According to r2SCAN+rVV10 with HSE06 band edges, a film of HgIn(11-20) on BP(100) (remark: this method failed a lab check: a barrier's change between two metals on one substrate) has an Ec − EF at the interface of 1.18 eV and an EF − Ev at the interface of 0.775 eV. According to r2SCAN+rVV10 with HSE06 band edges, a film of TiN(100) on RbF(100) (remark: this method failed a lab check: a barrier's change between two metals on one substrate) has an Ec − EF at the interface of 1.17 eV and an EF − Ev at the interface of 6.57 eV. At the r2SCAN+rVV10 with HSE06 band edges level, a film of Au(100) on ZrSiO4(110) (remark: this method failed a lab check: a barrier's change between two metals on one substrate) shows an Ec − EF at the interface of 1.99 eV and an EF − Ev at the interface of 4.50 eV. According to r2SCAN+rVV10 with HSE06 band edges, a film of Ta4N5(001) on Sc2O3(100) (remark: this method failed a lab check: a barrier's change between two metals on one substrate) has an Ec − EF at the interface of 1.06 eV and an EF − Ev at the interface of 4.62 eV.